crystal; symmetry; case; method; remark; result
CaF2; Fm-3m; vacancy of Ca, net spin 1 μB at charge -1 and 0 μB at charge -2; HISS; such values missed their lab check; "relaxation energy (charge -1, from the geometry of charge -2) 1.93 eV; relaxation energy (charge -2, from the geometry of charge -1) 4.05 eV"
4H-silicon carbide; -; As-Cl pair (As_Si–Cl_C), on the hexagonal site of C and the hexagonal site of Si, net spin 1 μB at charge +1 and 0 μB at charge 0; r2SCAN; "depends on the cell's size; such values missed their lab check"; emission width at 0 K (hole capture at charge 0) 0.45 eV
subsurface interstitial C in stepped Ru(10-15); -; 1.0 C atoms/nm², most stable site up to 2.15 Å deep; BEEF-vdW on rescaled rev-vdW-DF2 geometries; the same calculation in rev-vdW-DF2 missed its lab check on pure metals; "absorption energy (C taken from gaseous CH4 minus 2 H2, negative if exothermic) 1.91 eV; energy relative to C on the surface 0.72 eV"
HfZrO4; P21; Re on Zr's site, an ordered alloy; G0W0@r²SCAN + r²SCAN relaxation energies; "spin-orbit coupling matters here, and is left out; less sure for a partly filled d or f shell; the host's gap may be too narrow; not converged with the cell's size; not checked against measurements"; transition level above valence band (+3/+2) 1.56 eV
InGaZnO4; P2/m; Os on Ga's site, Ga and Zn ordered in rows, charge 0, spin 3/2, about Cs symmetry, nucleus: O with 1 Ga at 1.84 Å, 1 Os at 1.96 Å and 1 Zn at 2.03 Å, 1.96 Å from the atom with the most spin, mean of 2 alike; PBEsol on HSE06 geometries; -; "isotropic ¹⁷O hyperfine coupling a -12.2 MHz; axial ¹⁷O hyperfine coupling b (A∥ = a + 2b) 3.70 MHz; quadrupole coupling eQVzz/h of ¹⁷O 4.31 MHz; net spin on the atom (in its Voronoi cell) 0.200 electrons"
Mn solute at the CSL-matched Cu(111)‖Mo(110) interface; -; one solute atom per 1.11 nm², matched at 10:8 surface cells, rotated by 5.3°, Mo strained by 0.3% and -1.7%; r2SCAN; "not checked against measurements; an idealized interface, with no sites tried inside the Mo; the conductor would break within itself first"; free-surface segregation energy from a substitutional site in bulk Cu (negative if bound) (solute on the Cu fracture surface) -0.13 eV
anatase titanium dioxide; I41/amd; substitutional Sn impurity at the Ti site, net spin 1 μB at charge +1 and 0 μB at charge 0; HISS; such values missed their lab check; "relaxation energy (charge +1, from the geometry of charge 0) 1.40 eV; Huang Rhys factor (charge +1, from the geometry of charge 0) 31; effective phonon energy (charge +1, along the +1/0 configuration coordinate) 41 meV; relaxation energy (charge 0, from the geometry of charge +1) 1.52 eV; Huang Rhys factor (charge 0, from the geometry of charge +1) 31; effective phonon energy (charge 0, along the +1/0 configuration coordinate) 44 meV"
wurtzite GaN; P63mc; Fe on Ga's site next to Ge on Ga's site, charge +1, spin 5/2, about Cs symmetry, nucleus: Fe with 4 N at 1.95 to 2.01 Å, part of the defect and with the most spin; r²SCAN on HSE06 geometries; -; net spin on the atom (in its Voronoi cell) 3.996 electrons
Sr and Sn co-doped wurtzite GaN (16.7% and 16.7% of cation sites, respectively); -; stress-free, one quasi-random Ga32Sr8Sn8N48 cell; r²SCAN+rVV10; the gap is narrow, which makes responses unsure; "mean Born effective charge of N (perpendicular to c) -2.74 e; mean Born effective charge of N (along c) -2.82 e"
monoclinic zirconium dioxide; P21/c; C-Hf pair (C_O–Hf_Zr), charge +3, spin 1/2, on the O site with 3 Zr at a mean 2.09 Å, about C1 symmetry, nucleus: Zr with 7 O at 2.09 to 2.23 Å, 2.92 Å from the atom with the most spin; HSE06; "the isotropic part is numerically unsure by about 3 MHz; the isotropic part lacks core polarization"; isotropic ⁹¹Zr hyperfine coupling a -8.43 MHz
amorphous In-Zn-O with In:Zn = 2:1; -; O atom (neighbours In at 2.11 Å (which has 6 O), In at 2.11 Å (5 O), In at 2.20 Å (6 O)), defect-free, quenched sample 4; r2SCAN; "not checked against measurements; a learned potential made the glass"; initial-state O 1s binding-energy shift (relative to its element's mean in the defect-free film) 0.11 eV
clean In2O3(111) (bixbyite, space group Ia-3); -; "Ti atom (in Cl3Ti; bonded to 3 Cl, and to 3 O of the surface) of reacted TiCl4 (split into Cl3Ti (on In and O) and Cl (on In)), coverage 0.56 per nm²"; HSE06 ΔSCF on r²SCAN+rVV10 geometries; "not checked against measurements; other products may be lower; less sure, as electrons probably drifted into a level that the hole pulls down; less sure for a transition metal in a compound"; core-level Ti 2p3/2 binding-energy shift (relative to Ti bonded to 4 Cl in gaseous TiCl4) -1.76 eV
the aqueous reaction H2O2 + Al(OH)2(NHAlF2(H2O))(H2O) → AlF2(OOH)(H2O) + Al(OH)2(NH2)(H2O); -; undissociated molecules at 1 mol/L in pure water, no explicit solvent; DLPNO-CCSD(T)/CBS//B3LYP-D4 plus ωB97M-V/SMD solvation; checked against only a few measurements; Gibbs energy of reaction at 25 °C -16.3 kJ/mol
reactant complex of the gas-phase silylation Cu(dmap)2 + SiH2Cl2 → Cu(SiHCl2)(dmap) + Hdmap; -; "doublet; Hdmap: 1-dimethylamino-2-propanol, dmap: 1-dimethylamino-2-propoxide"; PBE0-D3(BJ)//ωB97X-D3(BJ); not checked against measurements; enthalpy at 298 K relative to the separated reactants -58.1 kJ/mol
the reaction HF* → F* + H* on Ru/Si-terminated CsCl-type RuSi(110) precovered with 14.4 F per nm²; -; 0.97 nm² cell; harmonic transition-state theory on optB88-vdW//rev-vdW-DF2; "the same calculation in rev-vdW-DF2 missed its lab check on clean surfaces' barriers; the surface itself rearranges; the layer rearranges into a lower form than its reference; an adsorbed state may be short-lived; the layer has a lower arrangement that the search missed; counts from the reactant's rearranged layer; the search may have missed a lower arrangement of the layer; may include a further rebuilding of the surface; the layer is metastable"; "log10 of the forward rate constant in s⁻¹ (200 °C) -2.4; log10 of the forward rate constant in s⁻¹ (300 °C) 0.3; log10 of the forward rate constant in s⁻¹ (400 °C) 2.2"
reaction Zr(N(CH3)2)3Cp(g) + Si2H6(g) → ZrSi2(s) + 3 CH3NCH2(g) + 5/2 C2H4(g) + 2 H2(g); -; -; r²SCAN+rVV10//rev-vdW-DF2; this method missed its lab check, putting depositions too far uphill; "electronic reaction energy 4.04 eV; reaction free energy with each gas at 1 bar (200 °C) 0.05 eV; reaction free energy with each gas at 1 bar (300 °C) -0.72 eV; reaction free energy with each gas at 1 bar (400 °C) -1.49 eV"